First-principles data

Compound & System & Functional & Remark & Dopant or impurity segregation energy, bulk Ru substitutional site as zero (negative if trapped) [eV] \\
\hline
P at the (11-21)[1-100] symmetric tilt grain boundary in hcp Ru & substituting for Ru 3.2 Å from the boundary plane, one solute atom per 0.84 nm² & DFT (r2SCAN) & this method missed its lab check & -0.11 \\